Relaxed structures from a DFT study of C on Si's site near the interface of nitrided SiO2 on the polar faces of 4H-SiC

They can include metastable forms and reference structures, such as a clean host or a free molecule. Learned potentials proposed many of the starting structures, and made any amorphous part.

A periodic cell (C84H3N13O62Si121, charge -1, net moment 1 μB), relaxed in r2SCAN:
283
Lattice="11.0972 0 0 -0.4268 11.089 0 -0.4669 -0.38 26.8402" pbc="T T T"
C 7.989 0.695 0.559
C 2.025 2.056 0.733
C 3.285 7.292 0.717
C 0.204 7.946 0.698
C 10.123 2.937 0.816
C 6.34 6.514 0.777
N 5.004 1.379 0.933
C 1.207 5.056 0.887
N 8.369 8.785 0.894
N 5.404 9.566 0.882
N 10.541 10.967 0.903
N 7.089 3.607 0.981
N 4.189 4.285 0.988
N 9.247 5.825 1.026
N 2.444 10.249 0.962
Si 9.734 1.13 1.335
Si 5.029 7.855 1.304
Si 10.041 9.286 1.292
Si 7.104 10.002 1.281
Si 1.566 0.323 1.389
Si 6.682 1.898 1.366
Si 3.755 2.587 1.377
Si 0.757 3.327 1.446
Si 8.774 4.131 1.448
Si 2.938 5.517 1.444
Si 8.048 7.082 1.431
Si 1.984 8.549 1.359
Si 4.14 10.758 1.38
Si 5.84 4.776 1.451
Si -0.163 6.256 1.496
C 9.683 1.118 3.244
C 4.984 7.775 3.218
C 10.123 9.237 3.194
C 7.141 10.025 3.215
C 1.569 0.368 3.28
C 6.71 1.854 3.252
C 3.709 2.585 3.274
C 0.74 3.338 3.312
C 8.83 4.082 3.313
C 5.859 4.83 3.317
C 2.88 5.562 3.31
C -0.13 6.303 3.348
C 7.985 7.064 3.308
C 1.975 8.502 3.257
C 4.146 10.731 3.264
Si 6.287 0.136 3.884
Si 3.282 0.856 3.901
Si 0.297 1.605 3.892
Si 8.409 2.341 3.894
Si 5.429 3.087 3.905
Si 2.452 3.829 3.921
Si 10.54 4.574 3.933
Si 7.569 5.333 3.932
Si 4.58 6.062 3.913
Si 1.587 6.787 3.914
Si 9.697 7.576 3.943
Si 6.694 8.298 3.868
Si 3.693 9.01 3.875
Si 0.683 9.728 3.914
Si 8.865 10.46 3.885
C 6.309 0.125 5.789
C 3.276 0.848 5.796
C 0.303 1.623 5.787
C 8.428 2.321 5.79
C 5.439 3.089 5.796
C 2.451 3.834 5.805
C 10.544 4.604 5.812
C 7.585 5.343 5.813
C 4.582 6.063 5.801
C 1.592 6.789 5.807
C 6.681 8.282 5.778
C 3.675 9.01 5.783
C 0.535 9.685 5.845
C 8.979 10.346 5.83
C 9.735 7.734 5.861
Si 1.541 0.346 6.402
Si 9.718 1.066 6.399
Si 6.718 1.852 6.415
Si 3.723 2.591 6.412
Si 0.734 3.353 6.41
Si 8.843 4.078 6.407
Si 5.864 4.832 6.421
Si 2.878 5.563 6.417
Si -0.132 6.36 6.414
Si 8.003 7.094 6.422
Si 4.978 7.788 6.418
Si 1.953 8.517 6.426
C 10.117 9.257 6.41
Si 7.176 9.974 6.411
Si 4.15 10.722 6.412
C 10.118 9.261 8.107
C 1.586 0.368 8.28
C 9.691 1.107 8.275
C 6.708 1.863 8.308
C 3.733 2.602 8.293
C 0.736 3.342 8.293
C 8.829 4.087 8.282
C 5.85 4.823 8.312
C 2.879 5.563 8.298
C -0.133 6.31 8.288
C 7.98 7.045 8.311
C 4.989 7.78 8.312
C 2.005 8.513 8.321
C 7.126 9.994 8.302
C 4.143 10.727 8.312
Si -0.121 -0.124 8.88
Si 7.988 0.628 8.927
Si 4.999 1.367 8.936
Si 2.032 2.082 8.884
Si 10.096 2.838 8.865
Si 7.132 3.593 8.933
Si 4.145 4.328 8.945
Si 1.164 5.099 8.888
Si 9.268 5.806 8.925
Si 6.272 6.55 8.939
Si 0.277 8.039 8.897
Si 8.431 8.778 8.885
Si 5.422 9.495 8.942
Si 2.431 10.237 8.946
Si 3.286 7.281 8.953
C 2.044 2.071 10.748
C 10.089 2.837 10.716
C -0.112 -0.109 10.807
C 7.988 0.636 10.825
C 4.994 1.368 10.834
C 7.138 3.599 10.83
C 1.165 5.11 10.752
C 9.272 5.801 10.829
C 6.275 6.548 10.837
C 0.27 8.031 10.827
C 8.429 8.785 10.8
C 5.416 9.485 10.845
C 4.146 4.33 10.858
C 3.279 7.273 10.861
C 2.426 10.231 10.859
Si 0.733 3.338 11.152
Si 9.712 1.141 11.421
Si 6.702 1.874 11.438
Si 8.867 4.065 11.435
Si 7.994 7.054 11.42
Si 7.126 9.999 11.438
Si 1.588 0.394 11.485
Si 3.704 2.6 11.461
Si 5.866 4.825 11.475
Si 2.843 5.545 11.489
Si -0.119 6.286 11.473
Si 4.986 7.754 11.488
Si 1.979 8.498 11.472
Si 10.119 9.283 11.459
Si 4.142 10.728 11.458
C 0.737 3.333 12.878
C 9.729 1.171 13.326
C 6.686 1.886 13.31
C 8.001 7.065 13.292
C 7.115 10.01 13.332
C 3.69 2.613 13.374
C 8.903 4.054 13.358
C 5.905 4.835 13.395
C 2.826 5.507 13.431
C -0.128 6.261 13.436
C 4.969 7.725 13.415
C 1.964 8.489 13.365
C 10.114 9.316 13.377
C 4.138 10.714 13.352
C 1.592 0.419 13.485
Si 6.258 0.161 13.939
Si 0.359 1.84 13.897
Si 8.41 2.36 13.918
Si 2.216 3.74 13.896
Si -0.374 4.389 13.898
Si 7.664 5.337 13.919
Si 9.679 7.588 13.949
Si 3.682 8.986 13.923
Si 8.807 10.556 13.937
Si 3.334 0.889 14.002
Si 5.424 3.13 13.988
Si 6.701 8.268 13.963
Si 4.553 5.966 14.056
Si 1.566 6.738 14.076
Si 0.718 9.75 14.063
C 0.735 3.304 15.199
H 6.716 8.265 15.446
O 7.948 5.466 15.539
O 3.639 0.968 15.633
O 8.394 2.191 15.563
O 3.486 8.943 15.55
O 8.557 10.737 15.578
N 6.303 0.409 15.689
O 4.554 5.685 15.702
N 9.508 7.785 15.667
N 5.378 3.105 15.755
N 0.737 9.438 15.818
N 1.628 6.802 15.864
Si 7.926 0.754 16.188
Si 5.059 1.464 16.291
H 0.718 3.28 16.289
Si 2.132 8.444 16.29
Si 8.985 6.332 16.429
Si 5.016 4.497 16.732
O 10.353 5.455 16.714
Si -0.621 8.787 16.696
Si 0.609 6.267 17.181
O 6.129 5.174 17.715
O 0.029 7.697 17.727
O 7.92 0.866 17.771
O 3.925 3.934 17.84
O 8.222 6.787 17.752
O 2.591 8.434 17.82
O 9.762 9.701 17.829
O 4.907 1.516 17.911
Si 6.877 6.353 18.523
O 1.157 5.667 18.612
O 5.952 7.676 18.696
O 0.277 0.662 18.831
Si 4 2.589 18.755
O 2.513 1.996 18.964
Si 10.01 10.477 19.221
Si 7.62 0.387 19.275
O 6.027 10.342 19.324
Si 2.465 8.862 19.357
O 2.072 10.43 19.374
Si 1.719 0.749 19.571
Si 5.534 8.84 19.746
O 9 -0.241 19.793
O 7.438 5.812 19.932
Si 0.679 6.384 20.031
O 3.943 8.782 19.995
O 7.409 1.738 20.134
O 10.137 6.221 20.121
O 1.428 7.846 20.093
O 4.622 2.795 20.225
O -0.377 9.819 20.562
Si 8.802 5.521 20.757
O 8.925 3.892 20.864
O 6.223 8.449 21.147
O 1.415 0.874 21.172
Si 7.914 2.709 21.342
O 1.188 5.665 21.396
Si 5.125 2.613 21.75
Si 0.207 10.683 21.834
O 6.543 3.39 21.898
O 5.449 1.073 22.162
O 8.561 6.134 22.222
O 7.598 10.418 22.16
O 8.64 1.832 22.497
Si 6.604 9.203 22.51
O 10.52 0.052 22.773
O 3.983 3.114 22.76
O 1.262 9.916 22.796
Si 8.962 0.326 23.011
Si 1.285 5.782 23.006
O 5.308 9.809 23.253
Si 5.283 0.239 23.544
O 1.834 4.37 23.536
Si 7.725 6.602 23.505
O 2.329 6.927 23.457
O 7.333 8.156 23.454
O 6.393 5.698 23.678
O -0.111 6.11 23.738
O 3.718 0.233 23.861
Si 3.18 3.658 24.047
Si 2.036 10.366 24.161
O 8.613 0.001 24.572
O 4.582 7.314 24.679
O 6.142 0.863 24.785
O 4.194 4.679 24.784
Si 5.292 5.862 24.844
O 8.636 6.53 24.815
Si 2.986 7.527 24.802
O 2.58 9.067 24.924
O 1.505 0.135 25.124
O 2.637 2.533 25.072
Si 10.123 6.041 25.113
O -0.059 2.152 25.22
O 8.273 2.354 25.352
Si 7.603 0.854 25.536
O 9.974 4.458 25.466
Si 1.418 1.65 25.703
Si 9.731 2.902 25.845
O 2.527 6.714 26.132
O -0.283 7.133 26.126
O 6.122 5.876 26.219
H 0.777 4.688 26.637

A periodic cell (C84H3N13O62Si121, charge -2), relaxed in r2SCAN:
283
Lattice="11.0972 0 0 -0.4268 11.089 0 -0.4669 -0.38 26.8402" pbc="T T T"
C 7.99 0.682 0.568
C 2.028 2.036 0.733
C 3.285 7.279 0.726
C 0.207 7.931 0.704
C 10.129 2.919 0.82
C 6.334 6.5 0.768
N 5.008 1.36 0.938
C 1.218 5.039 0.857
N 8.374 8.768 0.896
N 5.412 9.55 0.894
N 10.546 10.951 0.914
N 7.095 3.59 0.981
N 4.191 4.265 0.978
N 9.248 5.805 1.006
N 2.452 10.232 0.96
Si 5.027 7.839 1.319
Si 10.044 9.267 1.334
Si 7.115 9.986 1.299
Si 1.574 0.298 1.406
Si 9.735 1.109 1.353
Si 6.683 1.887 1.381
Si 3.759 2.57 1.389
Si 0.766 3.319 1.445
Si 2.941 5.497 1.445
Si 8.043 7.057 1.424
Si 1.985 8.539 1.374
Si 4.142 10.741 1.397
Si 8.777 4.122 1.461
Si 5.841 4.758 1.456
Si -0.156 6.23 1.481
C 9.69 1.102 3.248
C 4.984 7.762 3.221
C 10.117 9.197 3.222
C 7.149 10.014 3.224
C 1.571 0.347 3.286
C 6.716 1.839 3.26
C 3.71 2.57 3.274
C 0.75 3.32 3.297
C 8.833 4.07 3.316
C 5.851 4.808 3.313
C 2.88 5.55 3.304
C -0.11 6.264 3.308
C 7.96 7.037 3.271
C 1.973 8.493 3.268
C 4.146 10.719 3.273
Si 6.291 0.119 3.904
Si 3.28 0.848 3.927
Si 0.307 1.596 3.911
Si 8.418 2.331 3.924
Si 5.426 3.069 3.918
Si 2.452 3.814 3.928
Si 10.551 4.552 3.945
Si 7.556 5.315 3.947
Si 4.58 6.047 3.92
Si 1.578 6.772 3.928
Si 6.703 8.278 3.883
Si 3.693 8.995 3.89
Si 8.883 10.433 3.928
Si 9.676 7.489 3.965
Si 0.662 9.708 3.956
C 9.631 7.338 5.729
C 6.319 0.107 5.796
C 3.286 0.854 5.81
C 0.324 1.623 5.78
C 8.431 2.324 5.804
C 5.426 3.064 5.801
C 2.455 3.824 5.808
C 10.565 4.524 5.815
C 7.52 5.28 5.817
C 4.572 6.051 5.803
C 1.572 6.772 5.809
C 6.685 8.261 5.781
C 3.663 9.001 5.788
C 0.574 9.738 5.872
C 8.982 10.413 5.855
Si 1.518 0.345 6.442
Si 9.759 1.058 6.436
Si 6.729 1.841 6.417
Si 3.723 2.576 6.415
Si 0.742 3.322 6.412
Si 8.835 4.066 6.4
Si 5.84 4.799 6.422
Si 2.864 5.56 6.416
Si -0.179 6.303 6.383
Si 8.01 7.023 6.388
Si 4.979 7.781 6.415
Si 1.92 8.515 6.427
Si 7.21 9.958 6.411
Si 4.148 10.719 6.415
C 10.301 9.977 6.686
C 10.137 9.326 8.154
C 1.62 0.389 8.311
C 9.681 1.144 8.304
C 6.708 1.863 8.313
C 3.739 2.61 8.3
C 0.744 3.343 8.303
C 8.828 4.098 8.283
C 5.845 4.821 8.316
C 2.879 5.566 8.3
C -0.134 6.308 8.277
C 7.978 7.045 8.299
C 4.989 7.78 8.311
C 2.002 8.517 8.322
C 7.139 9.997 8.303
C 4.152 10.726 8.317
Si -0.109 -0.087 8.842
Si 7.998 0.638 8.928
Si 5.002 1.369 8.933
Si 2.045 2.09 8.895
Si 10.094 2.856 8.871
Si 7.136 3.597 8.927
Si 4.146 4.333 8.943
Si 1.158 5.109 8.879
Si 9.268 5.82 8.908
Si 6.28 6.554 8.925
Si 3.281 7.287 8.944
Si 0.26 8.053 8.868
Si 8.458 8.783 8.857
Si 5.435 9.497 8.933
Si 2.435 10.245 8.947
C 10.093 2.858 10.727
C -0.1 -0.072 10.824
C 7.994 0.646 10.834
C 4.998 1.377 10.839
C 2.053 2.09 10.762
C 7.142 3.608 10.833
C 1.168 5.124 10.752
C 9.273 5.814 10.826
C 6.28 6.558 10.835
C 0.272 8.046 10.821
C 8.44 8.797 10.793
C 5.423 9.494 10.845
C 4.15 4.341 10.862
C 3.281 7.283 10.862
C 2.432 10.241 10.869
Si 0.738 3.353 11.151
Si 9.724 1.155 11.421
Si 6.708 1.883 11.435
Si 8.871 4.081 11.429
Si 8.002 7.07 11.407
Si 10.129 9.312 11.444
Si 7.137 10.008 11.428
Si 1.587 0.408 11.482
Si 3.71 2.612 11.461
Si 5.871 4.837 11.468
Si 2.847 5.555 11.48
Si -0.121 6.304 11.456
Si 4.991 7.763 11.479
Si 1.979 8.51 11.464
Si 4.147 10.735 11.454
C 0.742 3.346 12.88
C 9.731 1.188 13.337
C 6.691 1.896 13.314
C 8.004 7.077 13.288
C 7.121 10.02 13.332
C 3.696 2.625 13.382
C 8.904 4.068 13.362
C 5.908 4.846 13.396
C 2.829 5.519 13.433
C -0.125 6.274 13.435
C 4.973 7.736 13.415
C 1.967 8.499 13.368
C 10.118 9.329 13.378
C 4.143 10.724 13.356
C 1.598 0.433 13.501
Si 6.264 0.168 13.935
Si 0.363 1.854 13.898
Si 8.414 2.374 13.923
Si 2.219 3.752 13.893
Si -0.37 4.403 13.894
Si 7.666 5.351 13.913
Si 9.681 7.603 13.94
Si 3.686 8.995 13.921
Si 8.814 10.569 13.934
Si 3.338 0.899 14.006
Si 5.43 3.14 13.984
Si 6.705 8.278 13.958
Si 4.556 5.978 14.05
Si 1.568 6.748 14.071
Si 0.72 9.763 14.059
C 0.738 3.322 15.201
H 6.721 8.269 15.442
O 7.944 5.48 15.538
O 3.645 0.977 15.641
O 8.393 2.205 15.572
O 3.489 8.951 15.553
O 8.563 10.748 15.581
N 6.31 0.414 15.692
O 4.556 5.691 15.703
N 9.511 7.794 15.666
N 5.385 3.111 15.757
N 0.739 9.448 15.823
N 1.628 6.811 15.866
Si 7.931 0.763 16.185
Si 5.067 1.471 16.288
H 0.719 3.299 16.291
Si 2.133 8.453 16.285
Si 8.984 6.344 16.423
Si 5.017 4.502 16.726
O 10.349 5.464 16.717
Si -0.619 8.793 16.692
Si 0.607 6.276 17.176
O 6.129 5.174 17.717
O 0.027 7.704 17.732
O 7.925 0.869 17.771
O 3.928 3.938 17.842
O 8.225 6.792 17.754
O 2.59 8.442 17.82
O 9.759 9.702 17.831
O 4.916 1.52 17.913
Si 6.88 6.354 18.518
O 1.154 5.671 18.61
O 5.953 7.676 18.695
O 0.282 0.662 18.828
Si 4.006 2.591 18.751
O 2.518 1.996 18.965
Si 10.01 10.48 19.218
Si 7.623 0.389 19.271
O 6.031 10.341 19.326
Si 2.466 8.863 19.356
O 2.077 10.432 19.387
Si 1.722 0.751 19.572
Si 5.535 8.838 19.744
O 9.004 -0.233 19.796
O 7.436 5.811 19.93
Si 0.677 6.385 20.028
O 3.945 8.781 19.995
O 7.404 1.736 20.135
O 10.134 6.22 20.122
O 1.43 7.846 20.095
O 4.623 2.792 20.225
O -0.377 9.82 20.559
Si 8.798 5.519 20.755
O 8.92 3.888 20.864
O 6.224 8.445 21.145
O 1.408 0.88 21.171
Si 7.91 2.704 21.345
O 1.179 5.663 21.394
Si 5.122 2.605 21.749
Si 0.206 10.684 21.832
O 6.54 3.384 21.902
O 5.452 1.067 22.163
O 8.556 6.127 22.221
O 7.602 10.408 22.162
O 8.637 1.824 22.496
Si 6.605 9.195 22.511
O 10.519 0.049 22.774
O 3.973 3.099 22.754
O 1.264 9.914 22.787
Si 8.961 0.32 23.016
Si 1.271 5.772 23.006
O 5.309 9.803 23.25
Si 5.285 0.233 23.547
O 1.821 4.355 23.524
Si 7.718 6.588 23.506
O 2.311 6.917 23.461
O 7.329 8.144 23.453
O 6.384 5.687 23.667
O -0.126 6.096 23.736
O 3.719 0.227 23.855
Si 3.166 3.644 24.04
Si 2.036 10.36 24.156
O 8.61 -0.011 24.573
O 4.573 7.305 24.649
O 6.144 0.851 24.788
O 4.179 4.671 24.765
Si 5.278 5.852 24.831
O 8.626 6.511 24.815
Si 2.981 7.518 24.801
O 2.581 9.06 24.913
O 1.501 0.124 25.115
O 2.63 2.519 25.064
Si 10.116 6.027 25.12
O -0.059 2.139 25.222
O 8.273 2.338 25.354
Si 7.603 0.84 25.549
O 9.968 4.44 25.457
Si 1.415 1.635 25.71
Si 9.73 2.886 25.853
O 2.534 6.711 26.135
O -0.292 7.131 26.119
O 6.098 5.864 26.205
H 0.809 4.658 26.608

A periodic cell (C84H3N13O62Si121, charge -2), relaxed in r2SCAN:
283
Lattice="11.0972 0 0 -0.4268 11.089 0 -0.4669 -0.38 26.8402" pbc="T T T"
C 7.991 0.692 0.556
C 2.026 2.055 0.73
C 3.287 7.291 0.717
C 0.204 7.946 0.699
C 10.122 2.938 0.814
C 6.34 6.513 0.777
N 5.004 1.379 0.929
C 1.206 5.052 0.884
N 8.368 8.786 0.889
N 5.401 9.563 0.875
N 10.541 10.964 0.897
N 7.087 3.605 0.977
N 4.189 4.284 0.984
N 9.248 5.825 1.023
N 2.442 10.248 0.959
Si 9.738 1.131 1.338
Si 5.031 7.854 1.307
Si 10.04 9.285 1.289
Si 7.102 9.998 1.282
Si 1.563 0.324 1.392
Si 6.684 1.896 1.368
Si 3.756 2.586 1.377
Si 0.756 3.323 1.447
Si 8.774 4.128 1.449
Si 2.937 5.516 1.445
Si 8.047 7.085 1.432
Si 1.984 8.546 1.361
Si 4.141 10.757 1.38
Si 5.84 4.776 1.451
Si -0.16 6.255 1.498
C 9.683 1.117 3.243
C 4.983 7.775 3.219
C 10.124 9.236 3.19
C 7.142 10.024 3.213
C 1.57 0.367 3.279
C 6.709 1.854 3.251
C 3.709 2.583 3.272
C 0.74 3.338 3.312
C 8.831 4.081 3.312
C 5.862 4.83 3.315
C 2.881 5.56 3.308
C -0.128 6.303 3.346
C 7.985 7.064 3.305
C 1.975 8.5 3.254
C 4.148 10.729 3.262
Si 6.289 0.136 3.881
Si 3.283 0.852 3.9
Si 0.297 1.602 3.887
Si 8.41 2.34 3.89
Si 5.43 3.086 3.904
Si 2.453 3.829 3.92
Si 10.54 4.577 3.932
Si 7.573 5.335 3.932
Si 4.581 6.062 3.911
Si 1.588 6.786 3.909
Si 9.698 7.573 3.941
Si 6.695 8.297 3.863
Si 3.691 9.011 3.874
Si 0.686 9.728 3.913
Si 8.866 10.461 3.884
C 6.312 0.124 5.787
C 3.279 0.849 5.796
C 0.308 1.623 5.784
C 8.433 2.323 5.788
C 5.443 3.09 5.794
C 2.455 3.834 5.804
C 10.547 4.604 5.811
C 7.589 5.345 5.813
C 4.586 6.064 5.8
C 1.595 6.788 5.803
C 6.685 8.282 5.774
C 3.678 9.01 5.782
C 0.539 9.685 5.841
C 8.983 10.347 5.825
C 9.739 7.734 5.856
Si 1.543 0.345 6.4
Si 9.722 1.066 6.395
Si 6.722 1.852 6.413
Si 3.726 2.591 6.411
Si 0.737 3.352 6.407
Si 8.847 4.079 6.407
Si 5.867 4.833 6.42
Si 2.881 5.563 6.415
Si -0.129 6.36 6.411
Si 8.008 7.096 6.419
Si 4.983 7.788 6.415
Si 1.955 8.517 6.423
C 10.12 9.257 6.404
Si 7.181 9.973 6.407
Si 4.152 10.722 6.411
C 10.121 9.26 8.106
C 1.588 0.368 8.279
C 9.694 1.106 8.274
C 6.71 1.863 8.306
C 3.736 2.602 8.294
C 0.739 3.342 8.291
C 8.832 4.086 8.282
C 5.853 4.823 8.312
C 2.882 5.563 8.297
C -0.129 6.309 8.287
C 7.983 7.045 8.311
C 4.992 7.78 8.31
C 2.008 8.513 8.319
C 7.131 9.993 8.3
C 4.147 10.727 8.311
Si -0.118 -0.127 8.881
Si 7.99 0.627 8.926
Si 5.003 1.366 8.936
Si 2.034 2.082 8.886
Si 10.1 2.837 8.866
Si 7.135 3.593 8.932
Si 4.148 4.327 8.947
Si 1.166 5.097 8.889
Si 9.271 5.806 8.926
Si 6.275 6.55 8.938
Si 0.278 8.04 8.896
Si 8.437 8.778 8.884
Si 5.426 9.496 8.941
Si 2.433 10.235 8.945
Si 3.289 7.282 8.952
C 10.093 2.837 10.718
C -0.11 -0.108 10.808
C 7.99 0.633 10.822
C 4.997 1.367 10.832
C 2.045 2.07 10.75
C 7.139 3.599 10.828
C 1.167 5.106 10.753
C 9.275 5.801 10.83
C 6.277 6.547 10.837
C 0.273 8.03 10.824
C 8.429 8.784 10.801
C 5.417 9.484 10.844
C 4.148 4.329 10.86
C 3.284 7.271 10.858
C 2.428 10.228 10.857
Si 0.736 3.336 11.158
Si 9.713 1.143 11.422
Si 6.706 1.873 11.435
Si 8.871 4.062 11.436
Si 7.997 7.054 11.42
Si 7.127 9.998 11.436
Si 1.592 0.396 11.487
Si 3.704 2.597 11.461
Si 5.867 4.824 11.472
Si 2.841 5.546 11.49
Si -0.11 6.285 11.475
Si 4.987 7.755 11.485
Si 1.981 8.492 11.472
Si 10.122 9.282 11.454
Si 4.142 10.727 11.457
C 0.741 3.331 12.887
C 9.729 1.17 13.326
C 6.687 1.886 13.308
C 8.005 7.064 13.293
C 7.119 10.01 13.332
C 3.693 2.612 13.373
C 8.905 4.054 13.359
C 5.908 4.834 13.394
C 2.829 5.508 13.432
C -0.124 6.26 13.436
C 4.973 7.724 13.414
C 1.967 8.491 13.368
C 10.118 9.315 13.378
C 4.142 10.712 13.353
C 1.596 0.419 13.483
Si 6.26 0.161 13.934
Si 0.36 1.835 13.907
Si 8.412 2.359 13.91
Si 2.223 3.74 13.905
Si -0.373 4.39 13.901
Si 7.667 5.335 13.917
Si 9.684 7.586 13.945
Si 3.686 8.985 13.92
Si 8.812 10.557 13.936
Si 3.337 0.887 13.995
Si 5.425 3.128 13.983
Si 6.705 8.267 13.959
Si 4.555 5.966 14.052
Si 1.568 6.738 14.065
Si 0.722 9.753 14.061
C 0.74 3.304 15.207
H 6.721 8.262 15.442
O 7.941 5.465 15.543
O 3.639 0.968 15.632
O 8.394 2.192 15.559
O 3.494 8.933 15.551
O 8.558 10.735 15.581
N 6.305 0.408 15.689
O 4.564 5.691 15.704
N 9.515 7.781 15.667
N 5.382 3.105 15.754
N 0.742 9.438 15.821
N 1.628 6.799 15.865
Si 7.928 0.756 16.18
Si 5.06 1.464 16.283
H 0.723 3.279 16.298
Si 2.136 8.439 16.284
Si 8.985 6.331 16.424
Si 5.017 4.497 16.725
O 10.348 5.453 16.731
Si -0.615 8.784 16.693
Si 0.609 6.266 17.179
O 6.126 5.169 17.721
O 8.219 6.789 17.749
O 0.032 7.697 17.732
O 7.924 0.87 17.766
O 3.924 3.936 17.837
O 2.594 8.432 17.819
O 9.765 9.697 17.83
O 4.908 1.515 17.907
Si 6.876 6.354 18.517
O 1.158 5.667 18.613
Si 4 2.588 18.746
O 5.949 7.676 18.692
O 0.274 0.663 18.83
O 2.512 1.995 18.957
Si 10.008 10.477 19.217
Si 7.621 0.389 19.265
O 6.026 10.344 19.318
Si 2.465 8.862 19.352
O 2.07 10.43 19.371
Si 1.718 0.75 19.566
Si 5.533 8.842 19.739
O 8.998 -0.243 19.789
O 7.436 5.819 19.931
Si 0.678 6.386 20.028
O 3.943 8.786 19.994
O 7.408 1.737 20.128
O 10.135 6.224 20.121
O 1.429 7.848 20.094
O 4.617 2.793 20.22
O -0.378 9.822 20.561
Si 8.799 5.524 20.754
O 8.92 3.893 20.857
O 6.225 8.453 21.139
O 1.415 0.878 21.166
Si 7.91 2.709 21.337
O 1.183 5.667 21.394
Si 5.121 2.613 21.744
Si 0.207 10.688 21.831
O 6.539 3.391 21.89
O 5.449 1.075 22.156
O 8.56 6.129 22.221
O 7.603 10.416 22.157
O 8.635 1.833 22.491
Si 6.605 9.203 22.506
O 10.519 0.061 22.767
O 3.979 3.115 22.753
O 1.262 9.921 22.792
Si 8.961 0.329 23.011
Si 1.28 5.786 23.005
O 5.309 9.811 23.243
O 7.33 8.152 23.447
Si 5.286 0.241 23.541
O 1.834 4.374 23.531
Si 7.725 6.598 23.506
O 2.321 6.933 23.451
O 6.394 5.693 23.675
O -0.116 6.11 23.735
O 3.72 0.236 23.853
Si 3.177 3.658 24.044
Si 2.038 10.37 24.158
O 8.612 -0.003 24.568
O 4.58 7.311 24.653
O 6.148 0.863 24.777
O 4.195 4.676 24.775
Si 5.29 5.862 24.84
O 8.637 6.533 24.812
Si 2.987 7.527 24.797
O 2.586 9.07 24.914
O 1.505 0.138 25.116
O 2.633 2.531 25.061
Si 10.123 6.039 25.117
O -0.059 2.151 25.215
O 8.277 2.349 25.345
Si 7.606 0.851 25.542
O 9.97 4.455 25.453
Si 1.416 1.651 25.707
Si 9.731 2.901 25.848
O 2.533 6.715 26.126
O -0.279 7.131 26.122
O 6.116 5.883 26.213
H 0.776 4.682 26.634
